Relaxed structures from a DFT study of a C vacancy near the interface of SiO2 on the polar faces of 4H-SiC (model 3)

They can include metastable forms and reference structures, such as a clean host or a free molecule. Learned potentials proposed many of the starting structures, and made any amorphous part.

A periodic cell (C90H8O62Si119, charge -3, net moment 1 μB), relaxed in r2SCAN:
279
Lattice="11.0972 0 0 -0.4268 11.089 0 -0.2774 0.1456 26.3739" pbc="T T T"
C 4.122 4.492 0.606
C 3.271 7.48 0.589
C 0.033 0.047 0.741
C 8.03 0.782 0.667
C 5.027 1.521 0.695
C 1.957 2.181 0.744
C 10.127 3.009 0.727
C 7.132 3.761 0.676
C 1.153 5.217 0.742
C 5.508 9.638 0.673
C 9.295 5.961 0.789
C 6.311 6.702 0.756
C 0.331 8.168 0.788
C 8.509 8.977 0.82
C 2.413 10.404 0.833
Si 3.713 2.747 1.248
Si 9.769 1.262 1.287
Si 6.734 2.023 1.324
Si 0.725 3.494 1.345
Si 8.846 4.238 1.341
Si 5.85 4.979 1.331
Si 2.864 5.731 1.286
Si 5.016 7.931 1.319
Si 4.186 10.881 1.292
Si -0.107 6.45 1.377
Si 8.026 7.196 1.358
Si 2.026 8.654 1.383
Si 10.228 9.438 1.418
Si 7.174 10.177 1.381
Si 1.625 0.541 1.621
C 9.729 1.269 3.197
C 6.73 2.015 3.192
C 3.718 2.755 3.155
C 0.745 3.493 3.225
C 8.849 4.231 3.216
C 5.857 4.97 3.198
C 2.888 5.723 3.179
C -0.099 6.454 3.247
C 8.012 7.208 3.228
C 5.011 7.93 3.198
C 7.164 10.156 3.238
C 4.168 10.88 3.193
C 2.04 8.66 3.256
C 10.175 9.418 3.281
C 1.613 0.536 3.402
Si 2.461 3.996 3.841
Si 6.3 0.295 3.86
Si 3.346 1.046 3.895
Si 0.311 1.789 3.913
Si 8.435 2.507 3.851
Si 5.437 3.249 3.851
Si 10.561 4.731 3.873
Si 7.564 5.464 3.889
Si 4.593 6.198 3.886
Si 1.613 6.935 3.884
Si 9.718 7.684 3.894
Si 6.722 8.42 3.865
Si 3.747 9.156 3.876
Si 8.877 10.646 3.882
Si 0.767 9.879 3.953
C 6.305 0.276 5.737
C 8.436 2.508 5.736
C 5.436 3.209 5.701
C 2.468 3.995 5.731
C 10.582 4.733 5.749
C 7.582 5.466 5.746
C 6.721 8.414 5.746
C 3.321 1.034 5.767
C 0.32 1.784 5.783
C 4.591 6.204 5.751
C 1.607 6.948 5.759
C 9.715 7.692 5.771
C 3.743 9.166 5.757
C 0.758 9.896 5.815
C 8.868 10.642 5.763
Si 1.611 0.549 6.411
Si 9.707 1.286 6.388
Si 6.711 2.02 6.364
Si 3.759 2.77 6.382
Si 0.768 3.515 6.391
Si 8.857 4.254 6.371
Si 2.908 5.723 6.39
Si -0.097 6.462 6.394
Si 7.994 7.168 6.39
Si 5.015 7.899 6.394
Si 2.044 8.662 6.412
Si 10.139 9.407 6.418
Si 7.151 10.132 6.379
Si 4.172 10.887 6.388
Si 5.864 4.874 6.693
C 6.724 2.005 8.231
C 3.724 2.759 8.248
C 8.92 4.248 8.237
C 1.599 0.555 8.298
C 9.717 1.281 8.258
C 0.773 3.509 8.274
C 2.844 5.744 8.263
C -0.095 6.482 8.279
C 8.021 7.211 8.26
C 5.009 7.932 8.269
C 2.033 8.683 8.298
C 10.144 9.426 8.303
C 7.161 10.135 8.26
C 4.164 10.893 8.265
Si 7.066 3.913 8.668
Si 4.292 4.568 8.738
Si 6.28 6.548 8.847
Si 10.988 0.06 8.92
Si 7.995 0.795 8.851
Si 5.009 1.556 8.85
Si 2.061 2.293 8.907
Si 10.147 3.013 8.864
Si 1.185 5.244 8.901
Si 9.289 5.982 8.864
Si 3.314 7.432 8.905
Si 0.329 8.198 8.932
Si 8.435 8.899 8.91
Si 5.445 9.639 8.875
Si 2.46 10.408 8.905
C 7.145 3.783 10.647
C 8.001 0.781 10.729
C 4.99 1.548 10.745
C -0.115 0.073 10.84
C 2.039 2.295 10.823
C 10.145 3.001 10.75
C 4.139 4.504 10.761
C 1.167 5.249 10.81
C 9.311 5.997 10.761
C 6.321 6.749 10.778
C 3.3 7.442 10.829
C 8.457 8.919 10.833
C 5.44 9.666 10.769
C 2.453 10.414 10.809
C 0.335 8.218 10.863
Si 6.721 2.061 11.236
Si 8.851 4.255 11.267
Si 5.863 5.006 11.258
Si 1.607 0.571 11.425
Si 9.661 1.305 11.407
Si 3.76 2.813 11.425
Si 0.736 3.524 11.395
Si 2.879 5.695 11.438
Si -0.096 6.483 11.444
Si 8.008 7.174 11.422
Si 5.033 7.93 11.378
Si 7.152 10.151 11.37
Si 4.173 10.91 11.371
Si 2.053 8.7 11.475
Si 10.145 9.445 11.498
C 6.714 2.019 13.069
C 8.898 4.269 13.114
C 5.852 5 13.112
C 1.605 0.601 13.322
C 9.611 1.313 13.349
C 0.707 3.53 13.292
C 5.019 7.9 13.273
C 7.137 10.127 13.259
C 4.187 10.899 13.271
C 3.791 2.796 13.447
C 2.862 5.693 13.437
C -0.066 6.5 13.38
C 8.03 7.125 13.373
C 2.076 8.735 13.431
C 10.152 9.473 13.481
Si 6.321 0.358 13.745
Si 0.236 1.808 13.829
Si 8.277 2.672 13.839
Si 4.632 6.15 13.841
Si 6.737 8.365 13.829
Si 3.363 1.044 13.902
Si 5.644 3.317 13.871
Si 10.505 4.771 13.86
Si 7.531 5.28 13.864
Si 2.393 3.932 14.022
Si 1.648 7.004 14.018
Si 9.714 7.694 14.012
Si 3.85 9.176 13.953
Si 8.775 10.677 13.983
Si 0.802 10.005 14.054
C 7.165 3.736 15.101
O 6.434 0.569 15.378
O 3.421 0.861 15.54
O 0.098 1.868 15.454
O 10.228 4.841 15.515
O 4.844 5.962 15.474
H 9.723 7.668 15.501
O 6.7 8.282 15.469
O 4.207 9.163 15.608
O 8.456 10.696 15.636
O 2.051 3.657 15.681
O 1.756 7.197 15.678
O 1.008 10.251 15.72
H 7.172 3.732 16.186
Si 7.097 11.115 16.428
Si 1.021 2.658 16.505
Si 5.539 8.766 16.479
Si 2.394 0.181 16.576
Si 10.524 4.885 17.088
Si 4.709 6.069 17.058
Si 1.861 6.759 17.22
O 1.707 1.458 17.342
O 6.287 9.972 17.281
O 7.893 1.208 17.463
O 0.009 3.433 17.516
O 0.591 5.875 17.54
O 3.181 5.889 17.511
O 5.212 7.553 17.511
O 5.51 4.882 17.802
O 2.72 10.545 17.809
O 9.329 5.486 18.025
O 1.828 7.862 18.416
Si 7.595 1.669 18.952
O 7.035 3.185 19.025
Si 5.723 4.114 19.198
Si 9.638 6.261 19.437
O 10.513 7.647 19.442
Si 2.584 10.535 19.413
O 4.467 3.181 19.628
O 6.519 0.689 19.691
Si 0.921 8.217 19.717
O 8.988 1.6 19.782
O 1.164 9.831 19.844
O 3.837 9.621 19.916
O 8.187 6.667 20.011
O 3.069 0.939 20.067
O 5.977 5.224 20.347
O 10.43 5.166 20.357
O 5.899 7.883 20.505
Si 3.846 2.186 20.759
Si 6.78 6.556 20.787
Si 4.785 8.936 21.033
O 1.373 7.624 21.169
Si 6.275 0.609 21.303
Si 9.053 1.68 21.389
O 5.024 1.553 21.677
O 2.915 3.052 21.748
O 5.581 10.166 21.749
O 9.432 3.175 21.826
Si 10.36 4.491 21.822
O 10.117 0.638 22
O 7.599 1.244 21.981
O 3.829 8.118 22.034
O 2.798 5.696 22.087
Si 2.479 7.275 22.306
O 7.107 6.389 22.365
O 0.698 4.147 22.45
Si 2.303 4.255 22.637
O 9.634 5.559 22.767
O 8.738 9.627 23.253
Si 8.248 5.991 23.436
Si 9.494 11.049 23.455
O 2.021 7.602 23.855
O -0.132 11.02 24.112
O 2.716 4.183 24.208
O 8.664 7.274 24.298
O 9.012 0.834 24.446
Si 8.052 8.737 24.428
O 7.763 4.89 24.475
O 6.446 8.613 24.505
O 5.281 4.136 24.6
O 7.128 2.423 24.659
O 4.067 6.4 24.743
O 3.965 9.102 24.675
O 5.96 11.093 24.656
Si 3.922 4.821 25.131
Si 3.169 7.729 25.072
Si 7.583 0.988 25.205
Si 6.753 3.869 25.213
Si 5.384 9.668 25.206
Si 0.817 0.386 25.574
O 1.356 1.96 25.688
O 8.536 9.436 25.785
O 1.743 10.541 25.775
H 4.756 1.649 25.971
H 9.881 3.179 26.003
H 0.824 5.359 26.017
H 6.051 6.841 26.036
H 9.054 6.115 26.076
H 0.053 8.328 26.065

A periodic cell (C90H8O62Si119, charge -3, net moment 1 μB), relaxed in r2SCAN:
279
Lattice="11.0972 0 0 -0.4268 11.089 0 -0.2774 0.1456 26.3739" pbc="T T T"
C 4.131 4.488 0.598
C 3.281 7.476 0.588
C 0.042 0.043 0.738
C 8.038 0.779 0.661
C 5.035 1.516 0.689
C 1.965 2.176 0.738
C 10.138 3.003 0.717
C 7.142 3.757 0.666
C 1.163 5.213 0.738
C 6.321 6.699 0.746
C 5.517 9.635 0.67
C 9.308 5.958 0.781
C 0.341 8.164 0.786
C 8.52 8.978 0.81
C 2.421 10.399 0.83
Si 3.72 2.742 1.239
Si 9.778 1.258 1.282
Si 6.743 2.02 1.316
Si 0.734 3.489 1.34
Si 8.858 4.233 1.325
Si 5.859 4.975 1.317
Si 2.873 5.726 1.281
Si 8.038 7.196 1.343
Si 5.027 7.928 1.314
Si 4.194 10.877 1.288
Si -0.096 6.447 1.375
Si 2.036 8.649 1.384
Si 10.238 9.436 1.414
Si 7.183 10.175 1.376
Si 1.633 0.537 1.618
C 3.723 2.749 3.146
C 9.736 1.267 3.193
C 6.737 2.011 3.184
C 0.753 3.488 3.221
C 8.863 4.225 3.2
C 5.87 4.967 3.184
C 2.899 5.715 3.174
C -0.085 6.45 3.245
C 8.027 7.213 3.211
C 5.024 7.925 3.194
C 7.173 10.155 3.234
C 4.176 10.874 3.19
C 2.051 8.653 3.257
C 10.186 9.417 3.277
C 1.621 0.533 3.4
Si 8.441 2.506 3.846
Si 5.441 3.243 3.831
Si 2.468 3.989 3.837
Si 6.308 0.292 3.857
Si 3.354 1.04 3.892
Si 0.318 1.785 3.912
Si 10.57 4.726 3.869
Si 7.587 5.468 3.85
Si 4.604 6.193 3.87
Si 1.628 6.927 3.886
Si 9.734 7.684 3.887
Si 6.734 8.419 3.858
Si 3.759 9.149 3.875
Si 8.886 10.645 3.88
Si 0.778 9.875 3.951
C 6.309 0.279 5.733
C 8.436 2.511 5.732
C 5.438 3.217 5.682
C 2.473 3.987 5.73
C 10.586 4.729 5.747
C 7.615 5.48 5.699
C 4.616 6.187 5.745
C 6.734 8.416 5.741
C 3.332 1.028 5.765
C 0.325 1.779 5.782
C 1.631 6.933 5.766
C 9.736 7.692 5.764
C 3.757 9.153 5.758
C 0.772 9.889 5.815
C 8.876 10.642 5.761
Si 1.617 0.545 6.411
Si 9.707 1.289 6.388
Si 6.71 2.026 6.369
Si 3.76 2.765 6.38
Si 0.768 3.511 6.393
Si 8.859 4.254 6.377
Si 2.931 5.702 6.4
Si -0.081 6.454 6.395
Si 8.017 7.181 6.382
Si 5.033 7.892 6.396
Si 2.058 8.652 6.416
Si 10.151 9.408 6.418
Si 7.158 10.137 6.379
Si 4.181 10.879 6.389
Si 5.945 4.906 6.543
C 6.69 2.03 8.226
C 3.697 2.73 8.247
C 8.855 4.276 8.233
C 8.056 7.242 8.25
C 1.593 0.543 8.298
C 9.703 1.291 8.256
C 0.752 3.509 8.275
C 2.909 5.701 8.279
C -0.074 6.476 8.28
C 5.032 7.906 8.273
C 2.047 8.663 8.301
C 10.155 9.432 8.302
C 7.159 10.149 8.259
C 4.16 10.874 8.265
Si 6.856 4.042 8.671
Si 7.972 0.825 8.846
Si 6.355 6.558 8.848
Si 10.979 0.068 8.919
Si 4.999 1.54 8.851
Si 2.035 2.281 8.907
Si 10.1 3.036 8.858
Si 4.308 4.451 8.868
Si 1.207 5.232 8.905
Si 9.294 5.982 8.86
Si 3.335 7.409 8.915
Si 0.335 8.194 8.934
Si 8.445 8.921 8.908
Si 5.45 9.63 8.878
Si 2.458 10.395 8.908
C 7.985 0.791 10.726
C 4.975 1.546 10.749
C 10.126 3.009 10.747
C 7.12 3.796 10.662
C 10.97 0.077 10.839
C 2.024 2.29 10.826
C 4.11 4.491 10.824
C 1.16 5.249 10.814
C 9.303 6.002 10.76
C 6.315 6.749 10.784
C 3.296 7.434 10.84
C 8.449 8.924 10.832
C 5.433 9.664 10.771
C 2.445 10.41 10.812
C 0.33 8.218 10.864
Si 6.706 2.074 11.235
Si 8.828 4.262 11.264
Si 5.85 5.006 11.287
Si 1.594 0.567 11.427
Si 9.646 1.312 11.402
Si 0.719 3.523 11.395
Si -0.106 6.484 11.444
Si 8.003 7.177 11.425
Si 5.028 7.93 11.386
Si 7.144 10.158 11.368
Si 4.164 10.909 11.375
Si 3.741 2.798 11.455
Si 2.86 5.695 11.468
Si 2.046 8.697 11.48
Si 10.137 9.448 11.497
C 6.7 2.025 13.073
C 8.886 4.274 13.117
C 5.84 5.008 13.138
C 1.594 0.599 13.325
C 9.599 1.317 13.344
C 0.695 3.531 13.293
C 5.01 7.903 13.281
C 7.128 10.131 13.259
C 4.177 10.899 13.275
C -0.076 6.503 13.381
C 8.022 7.13 13.377
C 2.067 8.734 13.439
C 3.777 2.791 13.466
C 2.848 5.695 13.458
C 10.142 9.476 13.479
Si 6.312 0.363 13.747
Si 0.224 1.808 13.828
Si 8.267 2.675 13.839
Si 6.729 8.37 13.833
Si 3.35 1.04 13.912
Si 5.634 3.318 13.884
Si 10.494 4.774 13.861
Si 7.523 5.284 13.876
Si 4.62 6.157 13.858
Si 2.378 3.93 14.034
Si 1.633 7.005 14.031
Si 9.705 7.698 14.013
Si 3.841 9.179 13.96
Si 8.765 10.68 13.981
Si 0.79 10.004 14.057
C 7.161 3.735 15.11
O 6.425 0.569 15.38
O 3.406 0.851 15.549
O 0.083 1.863 15.453
O 10.227 4.85 15.518
O 4.83 5.978 15.491
H 9.717 7.675 15.502
O 6.693 8.288 15.474
O 4.199 9.164 15.615
O 8.448 10.7 15.634
O 2.031 3.653 15.691
O 1.733 7.196 15.693
O 0.989 10.248 15.724
H 7.173 3.725 16.196
Si 7.092 11.119 16.428
Si 0.999 2.651 16.51
Si 5.533 8.773 16.486
Si 2.375 0.175 16.582
Si 10.516 4.884 17.093
Si 4.703 6.081 17.074
Si 1.85 6.757 17.233
O 1.685 1.452 17.347
O 6.283 9.979 17.285
O 7.891 1.214 17.461
O -0.018 3.424 17.517
O 3.176 5.899 17.528
O 5.209 7.563 17.524
O 0.592 5.857 17.561
O 5.507 4.893 17.813
O 2.701 10.54 17.815
O 9.319 5.495 18.023
O 1.811 7.864 18.425
Si 7.594 1.672 18.951
O 7.036 3.189 19.026
Si 5.721 4.114 19.202
Si 9.63 6.261 19.439
Si 2.575 10.533 19.419
O 10.499 7.651 19.451
O 4.467 3.175 19.625
O 6.519 0.692 19.689
Si 0.908 8.219 19.727
O 8.988 1.602 19.78
O 3.832 9.62 19.916
O 1.155 9.832 19.859
O 8.178 6.662 20.015
O 3.065 0.937 20.071
O 5.971 5.216 20.36
O 10.424 5.164 20.353
O 5.889 7.875 20.511
Si 3.846 2.184 20.758
Si 6.773 6.551 20.794
Si 4.778 8.935 21.034
O 1.358 7.623 21.179
Si 6.276 0.607 21.3
Si 9.053 1.68 21.388
O 5.024 1.552 21.677
O 2.917 3.054 21.745
O 5.58 10.164 21.745
O 9.427 3.177 21.826
Si 10.36 4.491 21.819
O 10.123 0.642 21.996
O 7.601 1.238 21.98
O 3.817 8.124 22.036
O 2.793 5.698 22.087
Si 2.471 7.276 22.31
O 0.698 4.142 22.445
O 7.106 6.389 22.371
Si 2.302 4.255 22.634
O 9.639 5.563 22.764
O 8.744 9.627 23.245
Si 8.253 5.991 23.435
Si 9.502 11.049 23.449
O 2.02 7.6 23.861
O -0.125 11.017 24.108
O 2.72 4.181 24.203
O 8.67 7.275 24.297
O 9.02 0.835 24.441
Si 8.059 8.739 24.422
O 7.775 4.886 24.473
O 6.453 8.613 24.501
O 5.288 4.138 24.591
O 7.131 2.418 24.651
O 4.071 6.398 24.738
O 3.971 9.099 24.674
O 5.967 11.09 24.652
Si 3.928 4.819 25.123
Si 3.174 7.727 25.071
Si 7.591 0.986 25.198
Si 6.759 3.865 25.204
Si 5.391 9.665 25.202
Si 0.825 0.381 25.57
O 1.363 1.956 25.683
O 8.544 9.442 25.776
O 1.75 10.536 25.773
H 4.763 1.642 25.965
H 9.899 3.168 25.993
H 0.832 5.356 26.013
H 6.058 6.842 26.025
H 9.076 6.114 26.068
H 0.064 8.323 26.063

A periodic cell (C90H8O62Si119, charge -3, net moment 1 μB), relaxed in r2SCAN:
279
Lattice="11.0972 0 0 -0.4268 11.089 0 -0.2774 0.1456 26.3739" pbc="T T T"
C 4.142 4.482 0.592
C 3.295 7.469 0.586
C 0.054 0.037 0.731
C 8.052 0.773 0.651
C 5.046 1.507 0.68
C 1.976 2.168 0.728
C 10.153 2.996 0.706
C 7.153 3.749 0.657
C 1.179 5.207 0.738
C 6.334 6.694 0.738
C 5.529 9.627 0.668
C 9.323 5.953 0.772
C 0.355 8.158 0.782
C 8.533 8.974 0.798
C 2.432 10.392 0.825
Si 3.729 2.733 1.225
Si 9.79 1.252 1.273
Si 6.756 2.011 1.302
Si 0.747 3.482 1.333
Si 8.873 4.226 1.309
Si 5.872 4.968 1.301
Si 2.889 5.721 1.279
Si 8.054 7.194 1.327
Si 5.038 7.92 1.31
Si 4.205 10.868 1.282
Si -0.081 6.441 1.37
Si 2.049 8.642 1.38
Si 10.251 9.431 1.406
Si 7.197 10.169 1.367
Si 1.644 0.53 1.61
C 3.731 2.74 3.133
C 9.748 1.263 3.184
C 6.75 2.001 3.169
C 0.767 3.482 3.214
C 8.88 4.218 3.184
C 5.887 4.957 3.171
C 2.917 5.71 3.18
C -0.07 6.444 3.241
C 8.043 7.212 3.196
C 5.036 7.913 3.197
C 7.187 10.148 3.226
C 4.187 10.865 3.184
C 2.064 8.645 3.256
C 10.199 9.413 3.271
C 1.631 0.526 3.393
Si 6.319 0.283 3.847
Si 8.452 2.501 3.836
Si 5.45 3.226 3.8
Si 2.479 3.98 3.833
Si 7.612 5.466 3.818
Si 3.364 1.03 3.885
Si 0.329 1.779 3.907
Si 10.585 4.721 3.862
Si 4.627 6.177 3.864
Si 1.642 6.92 3.886
Si 9.75 7.68 3.88
Si 6.75 8.415 3.852
Si 3.771 9.142 3.873
Si 0.791 9.869 3.947
Si 8.899 10.641 3.874
C 5.441 3.197 5.65
C 6.316 0.272 5.72
C 8.441 2.512 5.721
C 2.48 3.977 5.727
C 10.599 4.727 5.737
C 7.642 5.483 5.666
C 6.75 8.412 5.734
C 3.342 1.018 5.76
C 0.333 1.775 5.776
C 4.655 6.154 5.767
C 1.656 6.921 5.769
C 9.753 7.688 5.759
C 3.775 9.134 5.757
C 0.788 9.882 5.808
C 8.887 10.642 5.754
Si 1.623 0.539 6.41
Si 9.712 1.292 6.385
Si 6.716 2.014 6.362
Si 3.758 2.752 6.377
Si 0.769 3.507 6.396
Si 8.875 4.254 6.372
Si 5.994 4.864 6.403
Si 2.947 5.682 6.409
Si -0.065 6.449 6.397
Si 8.037 7.189 6.378
Si 5.059 7.882 6.402
Si 2.072 8.644 6.421
Si 10.165 9.41 6.414
Si 7.167 10.141 6.373
Si 4.191 10.867 6.387
C 9.694 1.31 8.247
C 6.655 2.07 8.204
C 3.675 2.718 8.246
C 8.814 4.314 8.213
C 8.077 7.271 8.247
C 7.155 10.172 8.246
C 1.591 0.541 8.291
C 0.732 3.517 8.276
C 2.953 5.678 8.29
C -0.055 6.478 8.277
C 5.061 7.871 8.278
C 2.063 8.652 8.301
C 10.169 9.443 8.289
C 4.161 10.858 8.258
Si 6.717 4.19 8.666
Si 7.955 0.863 8.837
Si 4.989 1.532 8.849
Si 10.973 0.081 8.92
Si 2.009 2.275 8.915
Si 10.06 3.063 8.866
Si 1.213 5.23 8.919
Si 9.305 5.993 8.869
Si 6.425 6.624 8.941
Si 3.35 7.4 8.936
Si 0.343 8.2 8.941
Si 8.459 8.959 8.904
Si 5.459 9.629 8.883
Si 2.457 10.39 8.914
Si 4.255 4.385 8.971
C 7.085 3.842 10.648
C 7.971 0.818 10.706
C 4.957 1.553 10.738
C 10.963 0.094 10.826
C 2.011 2.3 10.824
C 10.098 3.037 10.752
C 1.156 5.26 10.818
C 9.297 6.019 10.762
C 6.314 6.767 10.824
C 3.294 7.439 10.849
C 8.449 8.957 10.8
C 5.427 9.673 10.766
C 2.437 10.415 10.809
C 4.104 4.497 10.874
C 0.326 8.229 10.862
Si 6.687 2.103 11.221
Si 8.794 4.292 11.31
Si 1.583 0.576 11.431
Si 9.633 1.33 11.402
Si 0.7 3.534 11.403
Si 5.855 5.021 11.383
Si 8.016 7.216 11.448
Si 5.021 7.947 11.413
Si 7.143 10.183 11.359
Si 4.156 10.916 11.377
Si 3.727 2.791 11.489
Si 2.846 5.707 11.503
Si -0.116 6.496 11.457
Si 2.039 8.704 11.492
Si 10.13 9.467 11.496
C 6.685 2.036 13.04
C 8.857 4.29 13.163
C 5.84 5.016 13.215
C 7.12 10.156 13.237
C 1.584 0.605 13.322
C 9.592 1.324 13.323
C 0.685 3.54 13.292
C 8.029 7.2 13.317
C 5.005 7.918 13.291
C 4.165 10.905 13.268
C -0.089 6.516 13.383
C 2.059 8.739 13.447
C 3.759 2.788 13.463
C 2.833 5.704 13.468
C 10.141 9.493 13.469
Si 6.304 0.378 13.728
Si 0.207 1.817 13.821
Si 6.739 8.391 13.816
Si 3.338 1.043 13.911
Si 8.236 2.671 13.866
Si 5.639 3.302 13.93
Si 10.476 4.784 13.868
Si 4.611 6.169 13.884
Si 2.366 3.931 14.038
Si 1.615 7.01 14.044
Si 9.678 7.717 13.995
Si 3.837 9.189 13.97
Si 8.759 10.697 13.963
Si 7.523 5.311 14.066
Si 0.777 10.013 14.054
C 7.115 3.568 15.153
O 6.398 0.536 15.364
O 0.07 1.868 15.447
O 3.393 0.847 15.546
O 10.281 4.85 15.53
O 4.759 6.011 15.517
H 9.683 7.685 15.485
O 6.694 8.329 15.457
O 4.189 9.172 15.624
O 8.444 10.72 15.615
O 2.027 3.649 15.695
O 1.718 7.186 15.707
O 0.975 10.249 15.722
H 7.154 3.623 16.233
Si 7.085 11.13 16.41
Si 0.986 2.651 16.509
Si 5.54 8.791 16.48
Si 2.362 0.175 16.58
Si 10.526 4.886 17.106
Si 4.7 6.109 17.098
O 1.67 1.449 17.345
Si 1.844 6.765 17.252
O 6.288 9.994 17.287
O 7.881 1.223 17.448
O -0.02 3.419 17.531
O 5.23 7.587 17.531
O 0.602 5.849 17.603
O 3.18 5.938 17.587
O 5.507 4.915 17.826
O 2.686 10.542 17.817
O 9.323 5.498 18.028
O 1.786 7.895 18.423
Si 7.589 1.676 18.936
O 7.034 3.193 19.033
Si 5.721 4.122 19.203
Si 9.628 6.266 19.439
Si 2.567 10.538 19.419
O 10.487 7.663 19.469
O 4.466 3.182 19.625
O 6.516 0.696 19.684
Si 0.895 8.235 19.733
O 8.984 1.599 19.769
O 3.824 9.622 19.916
O 1.149 9.846 19.879
O 8.176 6.659 20.023
O 3.068 0.941 20.074
O 5.971 5.213 20.376
O 10.427 5.172 20.357
O 5.885 7.875 20.514
Si 3.851 2.188 20.755
Si 6.77 6.552 20.794
Si 4.774 8.939 21.028
O 1.354 7.628 21.183
Si 6.277 0.609 21.292
Si 9.055 1.677 21.373
O 5.03 1.558 21.677
O 2.921 3.054 21.749
O 5.577 10.167 21.742
O 9.433 3.17 21.82
Si 10.361 4.487 21.813
O 10.13 0.641 21.983
O 7.608 1.229 21.977
O 3.817 8.129 22.039
O 2.795 5.701 22.088
Si 2.471 7.279 22.304
O 0.698 4.143 22.448
O 7.106 6.401 22.377
Si 2.302 4.256 22.628
O 9.638 5.551 22.768
O 8.755 9.623 23.236
Si 8.255 5.993 23.43
Si 9.513 11.047 23.433
O 2.028 7.595 23.865
O -0.115 11.011 24.098
O 2.718 4.184 24.203
O 8.683 7.272 24.297
O 9.035 0.827 24.435
Si 8.073 8.736 24.413
O 7.769 4.896 24.476
O 6.468 8.61 24.502
O 7.149 2.415 24.643
O 5.289 4.119 24.589
O 4.087 6.393 24.737
O 3.982 9.094 24.676
O 5.975 11.088 24.652
Si 3.933 4.812 25.113
Si 3.186 7.72 25.064
Si 7.605 0.98 25.186
Si 6.765 3.86 25.193
Si 5.403 9.66 25.198
Si 0.834 0.374 25.559
O 1.372 1.948 25.675
O 8.56 9.442 25.768
O 1.759 10.529 25.769
H 4.771 1.629 25.956
H 9.918 3.157 25.982
H 0.855 5.351 26.012
H 6.067 6.841 26.018
H 9.095 6.111 26.059
H 0.08 8.317 26.058
